Calculations on CoMnCr4Se8 (F-43m) with HSE06 hybrid DFT (remark: not the ground state) yield a maximum atom-resolved spin moment of 4.488 Bohr magnetons.

With AM05+U+SOC, we obtain for EuSeSnTe (R-3m, no. 166) a maximum atom-resolved spin moment of 6.725 Bohr magnetons and a maximum absolute local orbital moment of 0.020 Bohr magnetons.